DFT results

formula; space group; case; theory; result; lab value
TiGeSi; Imm2, #44; -; PBE; "a-axis lattice constant 3.044 angstrom; lattice parameter b 3.494 angstrom; lattice parameter c 8.618 angstrom; density ρ 5.384 g/cc; mean nearest-neighbour distance 2.708 angstrom; closest atom–atom distance 2.691 angstrom"; -
4H-SiC; P63mc; B substituting for Si (site 2 of 2), 1 in 16; PBEsol; "a-axis lattice constant 3.055 angstrom; lattice parameter c 10.04 angstrom; average distance from the impurity site to the 4 nearest atoms 1.753 angstrom; atomic volume change ΔΩ/Ω0 -2.036 %"; -
Ba2ZrTiO6; Fm-3m, #225; Bi_Ti defect, 1/4 substitution; PBEsol; "a-axis lattice constant 8.274 angstrom; average distance from the impurity site to the 6 nearest atoms 2.151 angstrom; atomic volume change ΔΩ/Ω0 4.012 %"; -
TiSiC2; R3m, #160; Zr_Ti defect, -1% biaxial strain in the (0001) plane (indexed on the ordered cell), 1 in 16; PBEsol; "a-axis lattice constant 3.138 angstrom; lattice parameter c 16.15 angstrom; average distance from the impurity site to the 4 nearest atoms 2.123 angstrom; atomic volume change ΔΩ/Ω0 0.476 %"; -
ScGa2Al3N6; P1, #1; -; r²SCAN; "a-axis lattice constant 3.193 angstrom; lattice parameter b 5.115 angstrom; lattice parameter c 8.501 angstrom; density ρ 4.255 g/cc; mean nearest-neighbour distance 1.909 angstrom; average distance between Sc and its 4 nearest neighbours 2.072 angstrom"; -
Cd2HgS3; P3m1, #156; -; PBEsol; "a-axis lattice constant 4.132 angstrom; lattice parameter c 20.22 angstrom; density ρ 5.794 g/cc; mean nearest-neighbour distance 2.527 angstrom; average distance between S and its 4 nearest neighbours 2.529 angstrom"; -
defect chalcopyrite ZnGa2Te4; -; -; PBE; "a-axis lattice constant 6.057 angstrom; lattice parameter c 12.01 angstrom"; a = 5.937, c = 11.87 Å (defect chalcopyrite, 298 K, structure uncertain)
Sb2As2Se3Te3; Cm, #8; Bi_Se defect (site 1 of 3), 1/9 substitution; PBE+D3(BJ); "a-axis lattice constant 6.960 angstrom; lattice parameter b 4.039 angstrom; lattice parameter c 19.28 angstrom; average distance from the impurity site to the 6 nearest atoms 2.976 angstrom; atomic volume change ΔΩ/Ω0 0.969 %"; -
AgInPCl; Cm; Mg substituting for In, under +4.5% of biaxial strain in the (10-10) plane (on the ordered crystal's own axes), 11.1% Mg; PBE; "a-axis lattice constant 7.004 angstrom; lattice parameter b 4.401 angstrom; lattice parameter c 7.404 angstrom; average distance from the impurity site to the 4 nearest atoms 2.532 angstrom; atomic volume change ΔΩ/Ω0 -2.156 %"; -
MgCdZn2S4; Cm; -; r²SCAN; "a-axis lattice constant 14.56 angstrom; lattice parameter b 3.932 angstrom; lattice parameter c 6.859 angstrom; density ρ 3.785 g/cc; mean nearest-neighbour distance 2.376 angstrom; lattice parameter β (conventional cell) 117.8 degrees"; -
HfMoAs4; Cm; -; PBEsol; "a-axis lattice constant 9.327 angstrom; lattice parameter b 3.354 angstrom; lattice parameter c 7.838 angstrom; density ρ 8.893 g/cc; mean nearest-neighbour distance 2.593 angstrom; lattice parameter β (conventional cell) 119.0 degrees"; -
Ni3PdSi4; Pm, #6; -; PBEsol; "a-axis lattice constant 5.207 angstrom; lattice parameter b 3.393 angstrom; lattice parameter c 5.671 angstrom; lattice parameter β (conventional cell) 90.29 degrees"; -
B2 ScAl; Pm-3m, #221; Hf_Sc defect, 1/16 substitution; PBEsol; "a-axis lattice constant 3.343 angstrom; average distance from the impurity site to the 8 nearest atoms 2.894 angstrom; atomic volume change ΔΩ/Ω0 -0.251 %"; -
IrCo3Si4; R3, #146; Fe_Ir defect, 1/4 substitution; r²SCAN; "a-axis lattice constant 6.311 angstrom; lattice parameter c 7.739 angstrom; average distance from the impurity site to the 13 nearest atoms 2.526 angstrom; atomic volume change ΔΩ/Ω0 -1.580 %"; -
HfW2Ti5C8; C2/m; -; r²SCAN; "a-axis lattice constant 20.33 angstrom; lattice parameter b 3.090 angstrom; lattice parameter c 5.351 angstrom"; -
Si2GeSn; P3m1, #156; -; PBE; "a-axis lattice constant 4.115 angstrom; lattice parameter c 6.805 angstrom; density ρ 4.119 g/cc; mean nearest-neighbour distance 2.488 angstrom; smallest separation between two non-hydrogen atoms 2.445 angstrom"; -